First-principles data

Q: What does DFT-HSE06 give for fluorite-type BaF₂?
A: The longitudinal sound velocity vl (polycrystalline) is 4.341 km/s, the transverse elastic wave velocity in the polycrystal is 2.295 km/s and the Debye temperature from elastic constants is 281.7 K.
Experiment gives it a longitudinal speed of sound of 4.35 km/s (fluorite, polycrystal), a transverse speed of sound of 2.284 km/s (fluorite, 298 K, Hill average, pulse superposition) and a Debye temperature of 283 K (cubic).

Task: estimate the DFT-r2SCAN result for the neutral Gaᵢ defect in orthorhombic Ag₁₄GaGe (Amm2) (pure-element reservoirs, 32-atom supercell).
Answer: E_f 1.55 eV